DFT results

| Compound | Space group | Case | Method | Remark | Result |
|---|---|---|---|---|---|
| GaSb | F-43m | in uniaxial strain normal to (111), lateral lattice held | DFT-PBEsol | - | true stress at 1.2% tensile strain 1.23 GPa; true stress at 3% tensile strain 2.93 GPa; true stress at 6% tensile strain 5.39 GPa; true stress at 9% tensile strain 7.32 GPa; true stress at 12% tensile strain 8.74 GPa; true stress at 15% tensile strain 9.50 GPa |
| Co | P63/mmc | under a constant hydrostatic tension of 2 GPa, in tension along [0001], other stresses relaxed, stress and strain counted from the hydrostatic state | DFT-r2SCAN | - | true stress at 1% tensile strain 3.07 GPa; true stress at 2.5% tensile strain 7.60 GPa; true stress at 5% tensile strain 14.2 GPa; true stress at 7.5% tensile strain 19.5 GPa; true stress at 10% tensile strain 23.6 GPa |
| germanium monotelluride | R3m | polar rhombohedral structure, in uniaxial strain normal to (11-20), lateral lattice held | DFT-PBEsol | past the first instability in r2SCAN | true stress at 24% tensile strain 10.2 GPa; true stress at 27% tensile strain 10.2 GPa; true stress at 30% tensile strain 10.1 GPa; true stress at 33% tensile strain 9.73 GPa |
| beryllia | P63mc | wurtzite structure, in tension along [2-1-10], other stresses relaxed | RPBE | past the first instability in r2SCAN | true stress at 22.5% tensile strain 39.6 GPa; true stress at 25% tensile strain 40.0 GPa; true stress at 27.5% tensile strain 39.8 GPa; true stress at 30% tensile strain 39.1 GPa |
| zirconium trialuminide | I4/mmm | D023 structure, in tension along [100], other stresses relaxed | DFT-PBEsol | - | true stress at 1% tensile strain 1.90 GPa; true stress at 2.5% tensile strain 4.66 GPa; true stress at 5% tensile strain 8.87 GPa; true stress at 7.5% tensile strain 12.5 GPa; true stress at 10% tensile strain 15.6 GPa |
| niobium monocarbide | Fm-3m | in tension along [100], other stresses relaxed | DFT-PBEsol | past the first instability in r2SCAN | true stress at 7.5% tensile strain 33.7 GPa; true stress at 10% tensile strain 38.9 GPa; true stress at 12.5% tensile strain 41.9 GPa; true stress at 15% tensile strain 43.1 GPa; true stress at 17.5% tensile strain 43.1 GPa; true stress at 20% tensile strain 42.2 GPa |
| platinum dialuminide | Fm-3m | fluorite-type structure, in tension along [211], other stresses relaxed | DFT-r2SCAN | - | true stress at 1% tensile strain 1.26 GPa; true stress at 2.5% tensile strain 3.03 GPa; true stress at 5% tensile strain 6.00 GPa; true stress at 6.2% tensile strain 6.97 GPa |
| ZrC | Fm-3m | in tension along [100], other stresses relaxed | DFT-PBEsol | - | true stress at 1% tensile strain 4.34 GPa; true stress at 2.5% tensile strain 10.1 GPa; true stress at 5% tensile strain 17.7 GPa; true stress at 7.5% tensile strain 23.4 GPa |
| ruthenium metal | P63/mmc | periodically ordered alloy containing 1 Hf_Ru per 16 Ru lattice sites, neutral Ru15Hf cell of symmetry P-6m2, in tension along [0001], other stresses relaxed | DFT-r2SCAN | run without spin, though a magnetic state lies lower at the highest stress | true stress at 1% tensile strain 4.95 GPa; true stress at 2.5% tensile strain 11.8 GPa; true stress at 5% tensile strain 21.7 GPa; true stress at 7.5% tensile strain 29.7 GPa; true stress at 10% tensile strain 33.9 GPa; true stress at 12.5% tensile strain 34.1 GPa |
| Pd2Si | P-62m | Fe2P-type structure, in tension along [10-10], other stresses relaxed | RPBE | - | true stress at 1% tensile strain 0.91 GPa; true stress at 2.5% tensile strain 2.24 GPa |
| copper | Fm-3m | periodically ordered alloy containing 1 Mg_Cu per 16 Cu lattice sites, neutral Cu15Mg cell of symmetry Im-3m, in tension along [110], other stresses relaxed | DFT-PBEsol | - | true stress at 1% tensile strain 1.39 GPa; true stress at 2.5% tensile strain 2.98 GPa; true stress at 5% tensile strain 4.49 GPa; true stress at 6.2% tensile strain 4.78 GPa; true stress at 6.9% tensile strain 4.84 GPa; true stress at 7.5% tensile strain 4.79 GPa |
| aluminum nitride | P63mc | periodically ordered alloy containing 1 O_N per 8 N lattice sites, wurtzite structure, neutral Al8N7O cell of symmetry P1, in tension along [0001], other stresses relaxed | RPBE | may be of another magnetic state; the cell distorts with no load, and only one orientation of that was followed; a metastable form, as the cell has a lower one with no load | true stress at 9.1% tensile strain 23.5 GPa |
| boron nitride | P63/mmc | layered hexagonal structure, in tension along [10-10], other stresses relaxed | optB88-vdW | - | true stress at 1% tensile strain 8.17 GPa; true stress at 2.5% tensile strain 19.9 GPa; true stress at 5% tensile strain 37.8 GPa; true stress at 7.5% tensile strain 53.3 GPa; true stress at 10% tensile strain 66.7 GPa; true stress at 12.5% tensile strain 76.4 GPa |
| vanadium monocarbide | Fm-3m | in tension along [100], other stresses relaxed | DFT-r2SCAN | past the first instability in r2SCAN | true stress at 5% tensile strain 23.1 GPa; true stress at 7.5% tensile strain 30.2 GPa; true stress at 10% tensile strain 35.0 GPa; true stress at 12.5% tensile strain 37.9 GPa; true stress at 15% tensile strain 39.3 GPa; true stress at 17.5% tensile strain 39.6 GPa |
| tantalum monocarbide | Fm-3m | in tension along [100], other stresses relaxed | DFT-r2SCAN | past the first instability in r2SCAN | true stress at 5% tensile strain 26.8 GPa |
| AlTi2N | P63/mmc | MAX-phase structure, in tension along [0001], other stresses relaxed | RPBE | - | true stress at 1% tensile strain 2.33 GPa; true stress at 2.5% tensile strain 5.74 GPa; true stress at 5% tensile strain 11.1 GPa; true stress at 7.5% tensile strain 15.9 GPa; true stress at 10% tensile strain 19.7 GPa; true stress at 12.5% tensile strain 22.9 GPa |
| ZrSi2 | Cmcm | C49 structure, axes c < a < b, in tension along [100], other stresses relaxed | RPBE | past the first instability in r2SCAN | true stress at 23.8% tensile strain 21.8 GPa; true stress at 25% tensile strain 21.0 GPa |
| cobalt aluminide | Pm-3m | under a constant hydrostatic pressure of 4 GPa, in tension along [100], other stresses relaxed, stress and strain counted from the hydrostatic state | DFT-PBEsol | - | true stress at 1% tensile strain 2.17 GPa; true stress at 2.5% tensile strain 4.85 GPa; true stress at 5% tensile strain 8.30 GPa; true stress at 7.5% tensile strain 11.3 GPa; true stress at 10% tensile strain 14.0 GPa; true stress at 12.5% tensile strain 15.5 GPa |
| tungsten | Im-3m | periodically ordered alloy containing 1 Pt_W per 16 W lattice sites, neutral W15Pt cell of symmetry Pm-3m, in tension along [100], other stresses relaxed | DFT-r2SCAN | - | true stress at 15% tensile strain 23.3 GPa; true stress at 16.2% tensile strain 23.2 GPa; true stress at 17.5% tensile strain 21.9 GPa |
| titania | P42/mnm | rutile-type structure, in tension along [100], other stresses relaxed | DFT-r2SCAN | past the first instability in r2SCAN | true stress at 32.5% tensile strain 32.8 GPa; true stress at 35% tensile strain 31.9 GPa |
| Ge | P63/mmc | hexagonal-diamond structure, in tension along [10-10], other stresses relaxed | RPBE | - | true stress at 15% tensile strain 10.5 GPa; true stress at 17.5% tensile strain 11.1 GPa; true stress at 20% tensile strain 11.3 GPa; true stress at 22.5% tensile strain 11.2 GPa; true stress at 25% tensile strain 10.7 GPa |
| molybdenum | Im-3m | periodically ordered alloy containing 1 Pb_Mo per 16 Mo lattice sites, neutral Mo15Pb cell of symmetry Pm-3m, in tension along [100], other stresses relaxed | DFT-PBEsol | - | true stress at 1% tensile strain 2.95 GPa; true stress at 2.5% tensile strain 7.04 GPa; true stress at 5% tensile strain 13.0 GPa; true stress at 7.5% tensile strain 17.5 GPa; true stress at 10% tensile strain 20.2 GPa; true stress at 12.5% tensile strain 20.8 GPa |
| PtSi | Pnma | MnP-type structure, axes b < a < c, in tension along [001], other stresses relaxed | DFT-r2SCAN | in r2SCAN the structure is unstable, or nearly so, even before it's strained | true stress at 1% tensile strain 2.07 GPa; true stress at 2.5% tensile strain 5.03 GPa; true stress at 5% tensile strain 9.51 GPa; true stress at 7.5% tensile strain 13.2 GPa; true stress at 10% tensile strain 15.6 GPa; true stress at 11.2% tensile strain 16.1 GPa |
| IrSi | Pnma | MnP-type structure, axes b < a < c, in tension along [010], other stresses relaxed | DFT-r2SCAN | past the first instability in r2SCAN | true stress at 30% tensile strain 22.0 GPa |